* FeMnPtPd2Ni3 in Pm, under 6 GPa: HSE06 (remark: doubtful: the cell isn't fully relaxed) DOS near EF (about ±0.2 eV) 0.361 states/eV per atom, spin polarization around the Fermi energy -34.21 %, maximum atom-resolved spin moment 4.192 Bohr magnetons
* C5H12N2S in P2_1/c, under 0.5 GPa: LDA average electron effective mass 2.97 m₀
* YbPt2 in Fd-3m: r2SCAN-L DOS near EF (about ±0.2 eV) 0.714 states/eV per atom
* CuAlS2 in P4_2/m: PET-OMat-S (machine-learned potential) Voigt–Reuss–Hill shear modulus 6.05 GPa, Hill Young's modulus EH 14.91 GPa, C11 15.43 GPa, C12 0.18 GPa, C13 1.86 GPa, C33 63.13 GPa
* MgTl2CdF6 in P4/mmm, at 12 GPa: GAM cell volume per atom 14 Å³/atom
* CrTi3C2N2 in P3m1: r²SCAN ΔEf -0.8 eV atom⁻¹
* Cu2SiTe3 in Imm2: r2SCAN+SOC cell volume per atom 26 Å³/atom
* Cd3SSeTe in Imm2: BLYP+D3(BJ) bulk modulus B 51 GPa
* ZrFeCo4 in F-43m, (001) plane strained biaxially by -3.6%: GAM magnetic moment 1.4 Bohr magnetons per atom
* AgCuHgZrS4 in I-4: r²SCAN cell volume per atom 23 Å³/atom
* MgGeS3 in Pnma: MACE-MPA-0 (machine-learned potential) bulk modulus B 55 GPa
* RaAs2O6 in P-31m, ε_[1-100] = +0.8%, uniaxial: GGA-PBEsol average electron effective mass 0.40 m₀